| Compound | Space group | Case | Theory | Remark | Result |
|---|---|---|---|---|---|
| diffusion of O toward the bulk at the stepped Ir(211) surface | - | weakest-bound O_ads of 4 per cell (5.5 atoms nm⁻²), starting in the first 2.15 Å below the surface and ending 2.15–4.3 Å below it, both at minimum-energy sites, coadsorbates staying on the surface | rev-vdW-DF2 + harmonic transition-state theory | not checked against measurements | decimal logarithm of the rate constant k in reciprocal seconds at 200 °C -21.6; decimal logarithm of the rate constant k in reciprocal seconds at 300 °C -15.5; decimal logarithm of the rate constant k in reciprocal seconds at 400 °C -11.2 |
| Nb cluster of 5 atoms on the Si(111) surface, each top Si site bearing a single CH<sub>3</sub> | - | lowest-energy structure found, unreacted with the surface | rev-vdW-DF2 | the same calculation in r2SCAN+rVV10 missed its lab check; an atom lies within the surface; may include a change of the surface itself; includes the cost of raising sunken adatoms to the surface; rests on an intact structure that is metastable against reacting with the surface; a cluster changed between flat and heaped in this method; the flat form isn't level | island binding energy per atom with respect to well-separated adatoms (> 0 if bound) 1.07 eV; energy cost of splitting off one atom as an isolated adatom 2.29 eV |
| tantalum metal | P4<sub>2</sub>/mnm, No. 136 | carbon hopping between interstitial positions, along the fastest diffusion direction, nearly isotropic | PBEsol + harmonic transition-state theory on rescaled r²SCAN geometries and vibrations | the same calculation in r2SCAN missed its lab check on diffusivities | log₁₀ D (D in m²/s) at 100 °C -19.7; log₁₀ D (D in m²/s) at 400 °C -13.5; log₁₀ D (D in m²/s) at 800 °C -10.7; diffusion activation energy Q (from the slope of the Arrhenius plot at 400 °C) 1.03 eV; log₁₀ of the diffusivity prefactor in m²/s at 400 °C -5.8 |
| amorphous indium gallium zinc oxide with an atomic ratio of In:Ga:Zn = 2:1:2 | - | Zn atom (bonded to 4 O and 1 H; to 4 O without the defect; 1.97 Å from the defect) at an O vacancy with one H 2.2 Å away (charge -1; as H on metal; the missing O was bonded to 3 In and 1 Ga; the metals nearest to the vacant site are Ga at 1.6 Å, In at 2.2 Å, In at 2.5 Å, In at 2.5 Å and Ga at 3.4 Å) | r2SCAN | not checked against measurements; a learned potential made the glass; it may ionize in a larger cell; metals trap two of the electrons, and in HSE06 such forms are almost never as stable as charge +1; without the cell's charged background, about 0.2 eV higher per unit of positive charge; with the core hole its sign may differ | Zn 1s XPS binding energy shift (initial-state approximation) referenced to the mean of all Zn sites in the defect-free film 0.15 eV; initial-state Zn 1s core-level shift (CLS) from the same atom's binding energy in the pristine structure 0.04 eV |